Computed values

Within PBEsol on r²SCAN+rVV10 geometries, anatase TiO2:In,Sb (4 In and 4 Sb at Ti sites, 8-formula-unit cell) (space group I-4m2, lowest-energy configuration sampled, fully relaxed at zero pressure, a ≤ b in the parent anatase frame) (remark: this method missed its lab check) is found to have an aa component of the electronic dielectric tensor of 4.25, an optical dielectric constant along the b axis of 4.25 and a high-frequency dielectric constant along c of 4.23.
Within HSE06+rVV10 on r²SCAN+rVV10 geometries, a single Cr atom on unsupported monolayer hexagonal BN with one B vacancy at 2% equibiaxial tensile strain (adsorbed state, 71-atom supercell of the sheet) is found to have an ε_HOMO relative to E_vac on the atom's side of -6.01 eV and an E_LUMO − E_vac (atom side) of -1.94 eV.
Within BEEF-vdW + harmonic transition-state theory on rescaled rev-vdW-DF2 geometries and vibrations, subsurface N migration toward the (0001) surface of Ru (most weakly bound atom of a 5.2 atoms/nm² N adlayer (3 per cell), the rest remaining adsorbed, from its most stable site at a depth of 2.15–4.3 Å to its most stable subsurface site within 2.15 Å of the surface) (remark: not checked against measurements) is found to have a log₁₀[k(200 °C)/s⁻¹] of -0.4, a log₁₀[k(300 °C)/s⁻¹] of 1.9 and a log₁₀[k(400 °C)/s⁻¹] of 3.5.
Within B2GP-PLYP-D3(BJ)//ωB97X-D3(BJ), the gas-phase dissociative electron attachment e⁻ + Fe(OH)(Me-amd) → Fe(OH) + Me-amd⁻ (Me-amd: N,N'-dimethylacetamidinato) (remark: not checked against measurements; a ground state's spin is unsure) is found to have a thermochemical reaction threshold ΔE(0 K) of 2.43 eV.
Within r²SCAN+rVV10, GaMe3 adsorbed on fluorinated monoclinic ZrO2(-111), with 18.0 F per nm² (molecularly adsorbed at 0.75 per nm²) (remark: the surface is metastable, as it has a lower form; a bond of the surface opens) is found to have an energy cost of deforming the surface to its adsorbed geometry of 0.86 eV, an E_def(adsorbate) of 0.49 eV, a ΔE_int of the deformed adsorbate and slab of -2.09 eV and a nonlocal vdW term of the adsorption energy of -0.26 eV.
[Mn(H2O)6]²⁺ + C3H4N2 ⇌ [Mn(C3H4N2)(H2O)5]²⁺ + H2O in water (ligand, in any protonation state: imidazole) was studied in ωB97M-V/C-PCM//B3LYP-D4 with no outer waters (remark: the same calculation in ωB97M-V/SMD missed its lab check), where its log K for binding at 25 °C equals 4.5.
Within r²SCAN+rVV10, magnesium- and silicon-codoped wurtzite AlN, with 16.7% and 16.7% of cation sites occupied, respectively ((0001) film, 0% biaxial strain, one Al32Mg8Si8N48 SQS) (remark: the same calculation in HSE06 missed its lab check) is found to have a calculated band gap (counting any defect levels) of 3.49 eV.
one F atom replacing one O atom in a-In2O3 (fourfold oxygen site, In–O bonds of 2.12, 2.13, 2.26 and 2.36 Å before substitution, ε_F at the CBM, ½F2 and ½O2 as references) was studied in DFT (r2SCAN) (remark: a learned potential made the glass; not checked against measurements; one site in one model), where its formation energy at charge +1 equals -1.53 eV.
Within ωB97M-V//ωB97X-D3(BJ), the formation of the P(OH)2⁺/OH⁻ ion pair in electron collisions with free P(OH)3 molecules (remark: not checked against measurements) is found to have a thermochemical reaction threshold ΔE(0 K) of 9.82 eV.
a ligand-exchange intermediate for ScCl3(g) + Al(C2H5)3(g) → Sc(C2H5)Cl2(g) + Al(C2H5)2Cl(g) (S = 0, new bonds formed and old bonds not yet broken) was studied in ωB97X-D3(BJ), where its Al-Cl internuclear distance for the bond formed in going from reactants to products equals 2.32 Å and its Mayer bond order (MBO) of the Al–Cl bond created during the reaction equals 0.53.
Within HSE06 ΔSCF on r²SCAN+rVV10 geometries, a Ta atom (bonded to 5 F, and to O of the surface) of intact adsorbed TaF5 on amorphous SiO2 surface with OH at an areal density of 4.1 nm⁻² (adsorbate coverage of 0.69 per nm²) (remark: not checked against measurements; one small patch, and a learned potential made the glass; the surface is metastable, as it has a lower form; less sure for a transition metal in a compound) is found to have a Ta 4f7/2 core-level shift with respect to Ta bound to 5 F atoms in gaseous TaF5 of -1.40 eV.
Within DFT (r2SCAN), a Ga atom (bonded to 5 O at 1.87 to 2.07 Å) in non-crystalline In-Ga oxide of metal composition In:Ga = 1:5 (quenched sample no. 1, free of defects) (remark: such values missed their lab check; a learned potential made the glass) is found to have a quadrupole interaction constant C_Q of the ⁷¹Ga nucleus of 12.2 MHz and an asymmetry η_Q of the quadrupole coupling tensor of 0.41.
Within PBE0-D3(BJ), the gas-phase reaction Sn(tBu)(NMe2)3 + HF → Sn(tBu)F(NMe2)2 + HNMe2 is found to have a transition-state imaginary wavenumber (magnitude) of 178 cm^-1, a d(F-H) of the breaking bond in the transition state of 1.208 Å, a d(Sn-N) of the breaking bond in the transition state of 2.155 Å, a length of the incipient N-H bond at the first-order saddle point of 1.195 Å and a length of the incipient Sn-F bond at the first-order saddle point of 2.835 Å.
Within scalar-relativistic r²SCAN, the isolated neutral He–Ta diatomic system (most stable electronic state found) is found to have an energy of the HOMO with the atoms 0.1 Å apart of -4.66 eV, an energy of the HOMO with the atoms 0.125 Å apart of -4.68 eV, an energy of the HOMO with the atoms 0.15 Å apart of -4.73 eV, an energy of the HOMO with the atoms 0.2 Å apart of -4.84 eV, an energy of the HOMO with the atoms 0.25 Å apart of -4.64 eV and an energy of the HOMO with the atoms 0.3 Å apart of -4.42 eV.
adsorbed CH3I on Ir(111) was studied in detailed balance with unit sticking on RPBE//rev-vdW-DF2 (remark: the same calculation in rev-vdW-DF2 missed its lab check on binding energies), where its log10 of the rate constant for desorption in s⁻¹ at 200 °C equals 13.2, its log10 of the rate constant for desorption in s⁻¹ at 300 °C equals 13.5 and its log10 of the rate constant for desorption in s⁻¹ at 400 °C equals 13.7.
Within ωB97M-V//ωB97X-D3(BJ), the gas-phase ion-pair formation e⁻ + InMe2(OCH2CF3) → InMe(OCH2CF3)⁺ + CH3⁻ + e⁻ (remark: not checked against measurements) is found to have a thermochemical reaction threshold ΔE(0 K) of 9.23 eV.